Computed values

According to PET-MAD-S 1.6 (machine-learned potential), N6S2Sn6Te (P-31m, no. 162) has an average volume per atom of 15.8 Å3/atom.
According to LDA, Al2Au2Ni2TaZr (P3m1, no. 156) has an average volume per atom of 15.3 Å3/atom.